DFT results

Calculations on orthorhombic sodium iron trifluoride (Cmcm) (+1% biaxial strain parallel to (010)) with GGA-PBE yield a magnetic moment of 0.80 μB/atom.
With HSE06 hybrid DFT, we obtain for cubic LiMn2Te4 (Fd-3m) a magnetic moment of 1.00 μB/atom.
With LDA (VWN), we obtain for TiNiSi-type MnCoSi a magnetic moment of 1.07 μB/atom.
Calculations on rhombohedral LaYCr2O6 (R3) (external pressure of 2.5 GPa) with RPBE yield a magnetic moment of 0.00 μB/atom.